Calculated properties

[BLYP] chalcopyrite As₂SnZn (I4̄2d): isotropic modulus of rigidity = 28.4 GPa, E_iso = 70.1 GPa, ν_iso = 0.232, C11 = 69.4 GPa, C12 = 30.5 GPa, C13 = 30.4 GPa [measured: Young's modulus = 98 GPa]
[DD-RSH-CAM with spin-orbit coupling] B₃Cd₄O₁₀Y (Cm), r2SCAN-optimized structure: calculated bandgap energy = 5.34 eV
[PBE0] antifluorite Na₂Te, structure relaxed with r2SCAN+rVV10: calculated smallest direct gap = 3.57 eV
[DFT (LDA)] anglesite (O₄PbS) (remark: of the electrons alone, at long wavelengths): refraction index = 1.97, birefringence δ = 0.0249 [measured: refractive index = 1.88 (anglesite, at 589 nm, birefringent), size of the birefringence = 0.017 (anglesite, at 589 nm, gamma minus alpha)]